When InP in F-43m (in compression along [111], other stresses relaxed) is calculated with r²SCAN, the distance between the In-P neighbours that the load stretches most (at 0% compressive strain) is 2.558 Å, the distance between the In-P neighbours that the load stretches most (at 0.8% compressive strain) is 2.556 Å, the distance between the In-P neighbours that the load stretches most (at 2% compressive strain) is 2.553 Å, the distance between the In-P neighbours that the load stretches most (at 4% compressive strain) is 2.549 Å, the distance between the In-P neighbours that the load stretches most (at 6% compressive strain) is 2.547 Å and the distance between the In-P neighbours that the load stretches most (at 8% compressive strain) is 2.545 Å.